* BaZrTeO6 in P-31c: r²SCAN+rVV10 magnetic moment 0.0 μ_B/atom
* 1H-AlCaSi in P-6m2, hexagonal: r2SCAN magnetic moment 0.0 μ_B/atom